Computed values

Crystal  Space group  Case  Functional  Remark  Result
Ti$_{3}$CoSi$_{4}$  Pm, no. 6  -  DFT-PBE  -  cell volume per atom 14.2 Å³/atom
Fe$_{6}$PtNi  P4/mmm, no. 123  -  EAM (force field)  doubtful: it relaxed to a cell whose proportions differ from the given one's by over 8%; without LO-TO splitting  highest Γ-point phonon frequency 321 cm⁻¹
ZrTiCrN3  P3m1  -  MACE-MPA-0 (machine-learned potential)  not the ground state  shear modulus (VRH average) 115.8 GPa; VRH Young's modulus 299.5 GPa; elastic stiffness c11 389.9 GPa; elastic stiffness c12 161.4 GPa; elastic stiffness c13 173.0 GPa; elastic stiffness c33 384.0 GPa
MoPtSe$_{2}$Te$_{2}$  P3m1, no. 156  -  DFT-PBE  doubtful: it includes the strain energy of another functional's geometry  formation energy -0.23 eV/atom
GeSi5N8  I-4  -3% uniaxial strain along [110]  GFN1-xTB (tight binding)  -  strain energy per atom 8.231 meV atom⁻¹; uniaxial normal stress (compression negative) -8.088 GPa
Ca$_{2}$Mg$_{2}$MnO$_{5}$  R-3m, no. 166  -  DFT (r2SCAN)  -  net magnetization 0.00 Bohr magnetons per atom
Cs$_{2}$AgYF$_{6}$  Fm-3m, no. 225  -  DFT-PBEsol  -  shear modulus (VRH average) 11.06 GPa; VRH Young's modulus 30.59 GPa; elastic stiffness c11 58.66 GPa; elastic stiffness c12 35.67 GPa; elastic stiffness c44 10.78 GPa
InGaAs$_{2}$  Cm, no. 8  (001) in-plane biaxial strain of -1%  PET-MAD-S 1.6 (machine-learned potential)  -  strain energy per atom 1.932 meV atom⁻¹; avg. in-plane stress (+ = tension) -1.225 GPa